Computed values

Compound	Case	Method	Remark	Result
free-standing (110) slab of monoclinic (P21/c) HfO2 with 10 cation layers	adsorbate-free	r2SCAN on r2SCAN+rVV10 geometries	not checked against measurements	surface energy per unit area (mean of both faces) 1.67 J/m2; energy with respect to the bulk monoclinic (P21/c) phase 393.7 meV per cation; unsigned vacuum potential jump ΔV_vac between opposite faces 0.00 eV
a free-standing (100) film of 8 cation layers cut from anatase (I41/amd) TiO2	bare	PBEsol on r2SCAN+rVV10 geometries	not checked against measurements	surface energy per unit area (mean of both faces) 0.69 J/m2; unsigned vacuum potential jump ΔV_vac between opposite faces 0.00 eV